methylated amorphous SiO2 (a model of SiOCH), with 2.8 Si-CH3 and 1.4 OH per nm², carrying the product of O-H* + Ru(PhEt)(Et-chd) → O-Ru(PhEt)(Et-chd·H)*, H2 adsorbed, 1.45 nm² surface unit cell by transition-state theory on rev-vdW-DF2//r2SCAN+rVV10 (remark: not checked against measurements; one patch of a glass that a learned potential made; the slab may have a lower form) -> lg(k_des/s⁻¹), molecular desorption, T = 150 °C 12.0, lg(k_des/s⁻¹), molecular desorption, T = 250 °C 12.0, lg(k_des/s⁻¹), molecular desorption, T = 350 °C 11.9, lg(k_des/s⁻¹), molecular desorption, T = 450 °C 11.8
hexagonal gallium mononitride, complex formed by Sc substituting for Ga and H in an interstitial position, net spin moment: 1 μB for charge 0, 0 μB for charge -1 by HSE06 + one-dimensional multiphonon theory (remark: one charge is never the lowest (negative U); the pair isn't bound at some charges; from an extrapolated curve; other routes probably dominate; such values missed their lab check badly, and real capture can be far faster) -> hole capture cross-section σp at 300 K via direct multiphonon emission, defect charge q = -1 before capture 2.1e-16 cm², hole capture cross-section σp at 150 K via direct multiphonon emission, defect charge q = -1 before capture 2.3e-16 cm², hole capture cross-section σp at 450 K via direct multiphonon emission, defect charge q = -1 before capture 3e-16 cm², hole capture coefficient Cp at 300 K by direct multiphonon capture, initial charge state -1 2.1e-09 cm³/s, thermal activation energy of σp near 300 K, hole capture by the defect in charge state -1 0.01 eV
interface between bcc W(110) and fcc Cu(111) containing 15.1 oxygen atoms per square nanometer, stack given from the bottom upwards, 14:18 matched surface cells, coherency strain up to 1.3%, azimuthal misorientation 6° between successive crystals' close-packed rows by PBEsol + Landauer transport (remark: the same calculation in r2SCAN missed its lab check on sharp joins of pure metals; an idealized interface) -> resistance–area product (RA) 5.10 fΩ m², mean electron reflection probability for incidence from the lower W 81.5 %, average electron reflection coefficient, incident from the top Cu 85.3 %, areal Landauer conductance 0.1636 ×10¹⁵ S/m²
bare, unpassivated (110) RuAl, Br atom (bonded to Si; one of 2 alike) of intact adsorbed SiBr4, areal coverage of 1.00 per square nanometer by r2SCAN ΔSCF on r2SCAN+rVV10 geometries (remark: not checked against measurements; at best metastable, as a reacted form is lower; a charge-transfer final state, so the main line may lie higher) -> Br 3d5/2 binding energy plus the adsorbate-free surface's work function minus the 3d5/2 binding energy of Br bonded to Si in gaseous SiBr4 -1.38 eV, final-state effect on the Br 3d5/2 core-electron binding energy shift from Br bonded to Si in gaseous SiBr4, with energy scales aligned by adding the adsorbate-free surface's work function -2.21 eV